* In2GaPAs2 [Imm2]: r2SCAN calculated gap between filled and empty levels 0.190 eV
* SnSi3S8 [C2]: PET-OMAD-S (machine-learned potential) shear modulus (Hill average) 11.41 GPa, Young's modulus (Hill average) 28.42 GPa, highest zone-centre vibration of the computed cell 551.0 cm⁻¹, energy of mixing from SnS2 and SiS2 in the I-42d structure -4.609 meV/atom, Poisson's ratio (Hill average) 0.245, longitudinal speed of sound in a polycrystal 3.523 km/s